Calculated properties

Compound	Symmetry	Case	Method	Remark	Result
LuAgSi	P-62m	hole carriers	HSE06 + SOC	-	Seebeck coefficient at 300 K (doping 1e+18 per cm³) -17 μV/K; Seebeck coefficient at 300 K (doping 1e+19 per cm³) -17 μV/K; Seebeck coefficient at 300 K (doping 1e+20 per cm³) -14 μV/K; Seebeck coefficient at 300 K (doping 1e+21 per cm³) 36 μV/K
Ba₂HfS₄	I4/mmm	n-type carriers	HSE06 + SOC	-	Seebeck coefficient at 300 K (doping 1e+18 per cm³) -447 μV/K; Seebeck coefficient at 300 K (doping 1e+19 per cm³) -249 μV/K; Seebeck coefficient at 300 K (doping 1e+20 per cm³) -68 μV/K
Al₂SnO₄	Ama2	hole carriers	HSE06 + SOC	-	Seebeck coefficient at 300 K (doping 1e+18 per cm³) 706 μV/K; Seebeck coefficient at 300 K (doping 1e+19 per cm³) 508 μV/K; Seebeck coefficient at 300 K (doping 1e+20 per cm³) 313 μV/K; Seebeck coefficient at 300 K (doping 1e+21 per cm³) 139 μV/K
laurionite-type strontium hydroxide iodide	-	n-type carriers	r²SCAN + SOC	-	Seebeck coefficient at 300 K (doping 1e+18 per cm³) -348 μV/K; Seebeck coefficient at 300 K (doping 1e+19 per cm³) -164 μV/K; Seebeck coefficient at 300 K (doping 1e+20 per cm³) -46 μV/K
BaLaAuO₃	Cmcm	hole carriers	r²SCAN + SOC	-	Seebeck coefficient at 300 K (doping 1e+18 per cm³) 700 μV/K; Seebeck coefficient at 300 K (doping 1e+19 per cm³) 502 μV/K; Seebeck coefficient at 300 K (doping 1e+20 per cm³) 306 μV/K; Seebeck coefficient at 300 K (doping 1e+21 per cm³) 124 μV/K
ScCuGe	P-62m	holes	r²SCAN + SOC	The undoped crystal's own electrons and holes change the coefficient by 10 μV/K or more up to 10²¹ per cm³ at 300 K, up to 10²¹ at 600 K and up to 10²¹ at 900 K, and the second set's often at heavier doping and lower temperature too. Those values, of which some even have their sign reversed, hang on the overlap, and on giving electrons and holes the same relaxation time. r2SCAN can close a real gap. HSE06 gives these bands no gap	Seebeck coefficient at 300 K (doping 1e+18 per cm³) -13 μV/K; Seebeck coefficient at 300 K (doping 1e+19 per cm³) -13 μV/K; Seebeck coefficient at 300 K (doping 1e+20 per cm³) -14 μV/K; Seebeck coefficient at 300 K (doping 1e+21 per cm³) -5 μV/K
potassium tetrahydridozincate	Pnma	hole carriers	r²SCAN + SOC	-	Seebeck coefficient at 300 K (doping 1e+18 per cm³) 641 μV/K; Seebeck coefficient at 300 K (doping 1e+19 per cm³) 443 μV/K; Seebeck coefficient at 300 K (doping 1e+20 per cm³) 250 μV/K; Seebeck coefficient at 300 K (doping 1e+21 per cm³) 83 μV/K
CuAl₃As₂Se₂	P-4m2	hole carriers	r²SCAN + SOC	The undoped crystal's own electrons and holes change the coefficient by 10 μV/K or more up to 10¹⁸ per cm³ at 900 K, and the second set's often at heavier doping and lower temperature too. Those values hang on the gap, and on giving electrons and holes the same relaxation time. r2SCAN usually makes a gap too narrow. HSE06 gives these bands a gap of 1.97 eV	Seebeck coefficient at 300 K (doping 1e+18 per cm³) 600 μV/K; Seebeck coefficient at 300 K (doping 1e+19 per cm³) 404 μV/K; Seebeck coefficient at 300 K (doping 1e+20 per cm³) 221 μV/K; Seebeck coefficient at 300 K (doping 1e+21 per cm³) 91 μV/K